Calculated properties

We ran DFT-r2SCAN on Y₂AuGa₃ (Cm, No. 8) and found that its saturation magnetisation μ_0M_s is 0.041 T and its spin polarization P at the Fermi energy is 45 %.

When V₂Mn₃Al (Cmmm, No. 65) is calculated with DFT-r2SCAN, the saturation magnetisation μ_0M_s is 0.57 T and the spin polarization P at the Fermi energy is 73 %.